Q: What does DFT (PBEsol) give for orthorhombic Al2Mo [Cmcm, no. 63] (remark: doubtful)?
A: The electron-phonon coupling strength λ is 0.165 and the average distance an electron travels between collisions at 300 K is 9.702 nm.

Q: What does DFT (PBEsol) give for BaAuSi [Pmma] (on the lattice of SrAuSi)?
A: The electron-phonon coupling strength λ is 0.369 and the average distance an electron travels between collisions at 300 K is 8.850 nm.